DFT results

Task: estimate the optB86b-vdW on r2SCAN geometries result for Zn impurity in Ni3Si (trinickel silicide) (space group Pm-3m, No. 221) (Δμi ≤ 0 and vacancy E_f ≥ 0 as the only bounds on the rich limits, no limits from other compounds) (remark: the same calculation in r2SCAN missed its lab check; this route is in doubt).
Answer: equilibrium activation energy of diffusion by Ni vacancies, from its most stable site (Ni-rich) 3.27 eV and equilibrium activation energy of diffusion by Ni vacancies, from its most stable site (Si-rich) 1.79 eV

Q: What does optB86b-vdW on r2SCAN geometries give for Cr impurity in NiSi2 (nickel disilicide) (space group Fm-3m, No. 225) (Δμi ≤ 0 and vacancy E_f ≥ 0 as the only bounds on the rich limits, no limits from other compounds) (remark: the same calculation in r2SCAN missed its lab check)?
A: The equilibrium activation energy of diffusion by Ni vacancies, from its most stable site (Ni-rich) is 6.27 eV and the equilibrium activation energy of diffusion by Ni vacancies, from its most stable site (Si-rich) is 4.57 eV.

Task: estimate the RPBE on r2SCAN geometries result for Nb impurity in Ni2Si (dinickel silicide) (space group Pnma, No. 62) (Δμi ≤ 0 and vacancy E_f ≥ 0 as the only bounds on the rich limits, no limits from other compounds) (remark: the same calculation in r2SCAN missed its lab check).
Answer: equilibrium activation energy of diffusion by Ni vacancies, from its most stable site (Ni-rich) 3.14 eV and equilibrium activation energy of diffusion by Ni vacancies, from its most stable site (Si-rich) 1.78 eV